First-principles data

- tetragonal Al2 W1 Zn1 (#139): r2SCAN enthalpy of formation -0.15 eV/atom
- triclinic F6 H1 Na1 O1 Te1 (#1): r²SCAN+rVV10 enthalpy of formation -2.12 eV/atom
- TeO3 (P21/m): HSE06 enthalpy of formation -0.77 eV/atom; vs experimental value: TeO3 (R-3c): formation enthalpy = -352 kJ/mol
- LiNi8Ga3O16 (C2): r²SCAN+U enthalpy of formation -1.41 eV/atom